- LaCu2 (I41/amd), (110)-oriented surface, 12.7 Å slab: HSE06 (remark: doubtful: it includes the strain energy of another functional's geometry) surface energy per unit area 0.94 J/m^2
- ordered Ge0.25Si0.75 (P31m), neutral germanium monovacancy (site 2 of 2), 72-atom supercell: r2SCAN mean outward relaxation of the nearest neighbours around the defect -0.150 Å, maximum host-atom displacement 0.159 Å